Calculated properties

tetragonal Cu2 La2 O2 Se1 Te1 in P4mm | r²SCAN | m_n* parallel to the (001) plane: 0.41 m_e | effective mass of electrons along the crystallographic c axis: 2.8 m_e
CuIn2F8 in C2/m | r²SCAN | effective electron mass at 21° to the [101] direction: 3.4 m_e | electron effective mass along the b axis: 7.0 m_e
triclinic C13H11ClN2O2 in P-1 | r2SCAN+rVV10 | effective electron mass at 8° to the [111] direction: 15 m_e | effective electron mass at 25° to the [1−10] direction: 28 m_e
orthorhombic Cr1 Mg3 N3 in Cmcm | r²SCAN | electron effective mass m_e* along the a direction: 0.68 m_e | effective mass of electrons along the crystallographic c axis: 2.3 m_e | electron effective mass along the b axis: 9.6 m_e